First-principles data

Experimentally, Na2MoO4 (Fd-3m) has an optical gap of 4.57 eV (absorption edge from [F(R)hv]^2 plot, UV-Vis diffuse reflectance). At the rVV10 level, spinel Na2MoO4 shows a calculated bandgap of 4.23 eV.